Crystal & System & Theory & Remark & Result \\
\hline
Ni_W defect 4.6 Å below the W(100) surface & - & rev-vdW-DF2 & - & height of Ni above the clean surface's top atoms -4.70 Å; displacement of Ni from the lattice site 0.06 Å; distance from Ni to the nearest W 2.69 Å; Bader charge of Ni -0.32 e; largest displacement of a host atom 0.08 Å \\
Ni_Rh substitutional defect 3.3 Å beneath the Si-terminated MnP-type RhSi(011) surface & unit cell with b < a < c & rev-vdW-DF2 & - & height of Ni above the clean surface's top atoms -3.31 Å; displacement of Ni from the lattice site 0.05 Å; distance from Ni to the nearest Si 2.35 Å; distance from Ni to the nearest Rh 2.79 Å; Bader charge of Ni -0.25 e; largest displacement of a host atom 0.09 Å \\
Ni in place of one Si atom 3.1 Å below the Ni-terminated δ-Ni2Si(100) surface & unit cell with b < a < c & rev-vdW-DF2 & - & height of Ni above the clean surface's top atoms -3.07 Å; displacement of Ni from the lattice site 0.03 Å; distance from Ni to the nearest Ni 2.33 Å; Bader charge of Ni -0.06 e; largest displacement of a host atom 0.20 Å \\
Ni in place of one Nb atom 3.3 Å below the Si-terminated NbSi2(10-12) surface & - & rev-vdW-DF2 & - & height of Ni above the clean surface's top atoms -3.54 Å; displacement of Ni from the lattice site 0.30 Å; distance from Ni to the nearest Si 2.42 Å; Bader charge of Ni -0.25 e; largest displacement of a host atom 0.43 Å \\
Ni in place of one Ta atom 1.2 Å below the Si-terminated TaSi2(10-12) surface & - & rev-vdW-DF2 & - & height of Ni above the clean surface's top atoms -1.58 Å; displacement of Ni from the lattice site 0.42 Å; distance from Ni to the nearest Si 2.37 Å; distance from Ni to the nearest Ta 2.86 Å; Bader charge of Ni -0.35 e; largest displacement of a host atom 0.66 Å \\
one Ni atom filling a single Mo vacancy 1.1 Å beneath the Si-terminated (112) facet of tetragonal-phase MoSi$_{2}$ & - & rev-vdW-DF2 & metastable, as a structure with a displaced host atom lies lower & height of Ni above the clean surface's top atoms -1.42 Å; displacement of Ni from the lattice site 0.28 Å; distance from Ni to the nearest Si 2.37 Å; Bader charge of Ni -0.34 e; largest displacement of a host atom 0.33 Å \\
single Ni_Ru defect on a site 3.9 Å under the stepped (10$\bar{1}$5) surface of Ru & - & rev-vdW-DF2 & - & height of Ni above the clean surface's top atoms -3.90 Å; displacement of Ni from the lattice site 0.02 Å; distance from Ni to the nearest Ru 2.62 Å; Bader charge of Ni 0.01 e; largest displacement of a host atom 0.03 Å \\
Ni_Rh defect 4.0 Å below the Rh(110) surface & - & rev-vdW-DF2 & - & height of Ni above the clean surface's top atoms -3.96 Å; displacement of Ni from the lattice site 0.01 Å; distance from Ni to the nearest Rh 2.64 Å; Bader charge of Ni 0.19 e; largest displacement of a host atom 0.05 Å \\